Simulation summary

| Formula | Space group | System | Functional | V/N [Å^3/atom] |
|---|---|---|---|---|
| Pb3C2Ge | Imm2 | - | HSEsol+SOC | 21 |
| ordered Mg0.5Cd0.5Te0.5S0.5 | Cm | - | HSE06 | 29 |
| PdPtAg2 | F222 | - | HISS | 16 |
| Hf3VN | Pm-3m | - | PBEsol | 17 |
| CaLiSn | I4/mmm | - | WC | 26 |
| HgBe3S2Se2 | Pmm2 | -1.6% biaxial strain in the (001) plane | r2SCAN | 18 |
| NaFeS3 | R-3 | -1% biaxial strain in the (0001) plane | HSE06 | 19 |
| Rh2CuGe | Fm-3m | - | HSE06 | 13 |
| silver tetrachlorogallate | I-4 | - | MACE-MPA-0 (machine-learned potential) | 33 |
| ordered Fe2Sb0.75As0.25 | I4mm | - | PBEsol | 15 |
| LaScNi2Sn2 | P-3m1 | at 1 GPa | HSE06 | 21 |
| Li2SiS3 | Cc | - | HSE06 | 19 |